formula; space group; method; result
ScHf4N4; I4/m; PET-OMat-S (machine-learned potential); "Hill-averaged shear modulus GH 125.3 GPa; Young's modulus (Voigt–Reuss–Hill average) 310.4 GPa; single-crystal elastic constant C11 350.0 GPa; single-crystal elastic constant C12 122.9 GPa; single-crystal elastic constant C13 97.50 GPa; single-crystal elastic constant C33 454.5 GPa"
hexagonal La₃Pd₂CuIn₃; P6̄2m, #189; PET-OMAD-S (machine-learned potential); "Hill-averaged shear modulus GH 32.12 GPa; Young's modulus (Voigt–Reuss–Hill average) 84.82 GPa; single-crystal elastic constant C11 112.1 GPa; single-crystal elastic constant C12 56.52 GPa; single-crystal elastic constant C13 66.97 GPa; single-crystal elastic constant C33 103.4 GPa"
monoclinic Pd₃Ni₇; C2/m, #12; MEAM (force field); "Hill-averaged shear modulus GH 73.58 GPa; Young's modulus (Voigt–Reuss–Hill average) 195.2 GPa; Poisson's ratio (Voigt–Reuss–Hill average) 0.326; polycrystalline longitudinal elastic wave velocity vl 5.383 km s⁻¹; shear sound speed (polycrystalline) 2.733 km s⁻¹; ΘD (elastic) 395.0 K"
tetragonal Mn₃Co; I4/mmm, #139; MEAM (force field); "Hill-averaged shear modulus GH 46.37 GPa; Young's modulus (Voigt–Reuss–Hill average) 126.5 GPa; single-crystal elastic constant C11 190.9 GPa; single-crystal elastic constant C12 138.9 GPa; single-crystal elastic constant C13 135.9 GPa; single-crystal elastic constant C33 193.4 GPa"
orthorhombic Fe₃PtNi₄; Cmmm, #65; MACE-MPA-0 (machine-learned potential); "Hill-averaged shear modulus GH 82.75 GPa; Young's modulus (Voigt–Reuss–Hill average) 217.7 GPa; ω_max(Γ) of the simulation cell 246.7 1/cm; Poisson's ratio (Voigt–Reuss–Hill average) 0.315; polycrystalline longitudinal elastic wave velocity vl 5.445 km s⁻¹; shear sound speed (polycrystalline) 2.828 km s⁻¹"
orthorhombic Te₂SeO₇; Pmn2₁, #31; SevenNet-l3i5+D3(BJ) (machine-learned potential); "Hill-averaged shear modulus GH 16.17 GPa; Young's modulus (Voigt–Reuss–Hill average) 40.63 GPa; Poisson's ratio (Voigt–Reuss–Hill average) 0.256"
Cd6ZnHg3Se2Te8; Pm; PET-MAD-S 1.6 (machine-learned potential); "Hill-averaged shear modulus GH 13.59 GPa; Young's modulus (Voigt–Reuss–Hill average) 36.67 GPa; ω_max(Γ) of the simulation cell 182.0 1/cm; ΔE_mix vs. R3m Cd₃Hg₂SeTe₄ and R3m Cd₃Zn₂SeTe₄ 0.059 meV/atom; Poisson's ratio (Voigt–Reuss–Hill average) 0.349; polycrystalline longitudinal elastic wave velocity vl 3.055 km s⁻¹"
rhombohedral Ga₂PbBr₆; R3, #146; rev-vdW-DF2; "Hill-averaged shear modulus GH 5.32 GPa; Young's modulus (Voigt–Reuss–Hill average) 13.61 GPa; single-crystal elastic constant C11 21.36 GPa; single-crystal elastic constant C12 7.09 GPa; single-crystal elastic constant C13 4.19 GPa; single-crystal elastic constant C33 19.25 GPa"
orthorhombic Cu₂SiS₃; Imm2, #44; PET-OMat-S (machine-learned potential); "Hill-averaged shear modulus GH 34.68 GPa; Young's modulus (Voigt–Reuss–Hill average) 90.75 GPa; Poisson's ratio (Voigt–Reuss–Hill average) 0.308; polycrystalline longitudinal elastic wave velocity vl 5.663 km s⁻¹; shear sound speed (polycrystalline) 2.981 km s⁻¹; ΘD (elastic) 379.9 K"
tetragonal VIr₈; I4/mmm, #139; MACE-MPA-0 (machine-learned potential); "Hill-averaged shear modulus GH 209.9 GPa; Young's modulus (Voigt–Reuss–Hill average) 534.9 GPa; single-crystal elastic constant C11 676.8 GPa; single-crystal elastic constant C12 222.7 GPa; single-crystal elastic constant C13 282.2 GPa; single-crystal elastic constant C33 626.0 GPa"
Hf3S5Te; P31m; PET-OMat-S+D3(BJ) (machine-learned potential); "Hill-averaged shear modulus GH 25.51 GPa; Young's modulus (Voigt–Reuss–Hill average) 61.22 GPa; single-crystal elastic constant C11 120.0 GPa; single-crystal elastic constant C12 21.22 GPa; single-crystal elastic constant C13 8.53 GPa; single-crystal elastic constant C33 38.12 GPa"
monoclinic MnFeS₃; P2₁/m, #11; MACE-MPA-0 (machine-learned potential); "Hill-averaged shear modulus GH 37.30 GPa; Young's modulus (Voigt–Reuss–Hill average) 91.63 GPa; Poisson's ratio (Voigt–Reuss–Hill average) 0.228; polycrystalline longitudinal elastic wave velocity vl 4.897 km s⁻¹; shear sound speed (polycrystalline) 2.906 km s⁻¹; ΘD (elastic) 383.7 K"
orthorhombic Nb₂MoGe₆; C222, #21; PET-OMat-S (machine-learned potential); "Hill-averaged shear modulus GH 92.59 GPa; Young's modulus (Voigt–Reuss–Hill average) 228.7 GPa; Poisson's ratio (Voigt–Reuss–Hill average) 0.235; polycrystalline longitudinal elastic wave velocity vl 5.713 km s⁻¹; shear sound speed (polycrystalline) 3.362 km s⁻¹; ΘD (elastic) 438.8 K"
rhombohedral Sc₄C₂F; R3̄m, #166; SevenNet-l3i5 (machine-learned potential); "Hill-averaged shear modulus GH 48.14 GPa; Young's modulus (Voigt–Reuss–Hill average) 124.0 GPa; single-crystal elastic constant C11 203.1 GPa; single-crystal elastic constant C12 56.04 GPa; single-crystal elastic constant C13 50.62 GPa; single-crystal elastic constant C33 164.1 GPa"
trigonal In₂GaNSb₂; P3m1, #156; MACE-MPA-0 (machine-learned potential); "Hill-averaged shear modulus GH 16.09 GPa; Young's modulus (Voigt–Reuss–Hill average) 43.59 GPa; single-crystal elastic constant C11 73.24 GPa; single-crystal elastic constant C12 41.13 GPa; single-crystal elastic constant C13 34.33 GPa; single-crystal elastic constant C33 82.61 GPa"
tetragonal MgSc₂Sn₂; P4/mbm, #127; PET-MAD-S 1.6 (machine-learned potential); "Hill-averaged shear modulus GH 40.74 GPa; Young's modulus (Voigt–Reuss–Hill average) 101.7 GPa; single-crystal elastic constant C11 114.3 GPa; single-crystal elastic constant C12 43.58 GPa; single-crystal elastic constant C13 46.56 GPa; single-crystal elastic constant C33 104.8 GPa"